Simulation summary

## bcc Mo(001) / Cu-terminated θ-CuAl2(001) junction, lower crystal first, 4:1 ratio of surface cells, max. strain 2.5%, 45° between close-packed directions of adjacent crystals
PBEsol + Landauer transport results
remark: the same calculation in r2SCAN missed its lab check on sharp joins of pure metals; an idealized interface; a layer is distorted or partly rebuilt; a lower structure may exist
resistance–area product (RA): 3.74 fΩ m²
mean electron reflection probability for incidence from the lower Mo: 83.6 %
average reflection probability of electrons arriving from the overlying CuAl₂: 80.0 %
areal Landauer conductance: 0.2190 ×10¹⁵ S/m²

## the Σ3 (110) twist grain boundary in fcc Au
PBEsol + Landauer transport results
remark: the same calculation in r2SCAN missed its lab check
resistance–area product (RA): 0.314 fΩ m²
average probability of electron reflection: 22.0 %
areal Landauer conductance: 0.7017 ×10¹⁵ S/m²